Simulation summary

* Si: silicon with 1 Na added and 3 Si removed, in charge state −1, structure 921bc1: PBEsol energy relative to the initial configuration -2.34 eV
* HfO2: monoclinic HfO2 with 1 Ti added, and 1 Hf and 1 O removed, structure ac15f7: PBEsol energy relative to the initial configuration -0.48 eV